First-principles data

Task: estimate the r2SCAN meta-GGA result for the recoil ejection of SiCl3 from the surface of (2×1)-reconstructed Si0.5Ge0.5(100) surface with one H bonded to each dimer atom and 3.3 HCl per nm² added afterward (recoil group: whole SiCl3, direction: outward normal, surface attachment: 1 Si-Ge bond, depth of group's Si below highest atom: 1.19 Å, cell: 1.22 nm², temperature: 0 K).
Answer: Si–Ge distance (bond to the surface, before recoil) 2.38 Å, mean Si-Cl bond length within the group (before the kick) 2.05 Å and sum of Bader charges over the group's atoms prior to recoil -0.06 e